First-principles data

## PtSnS4 (P2/m, no. 10)
DFT-PBE results
computed band gap Eg: 0.67 eV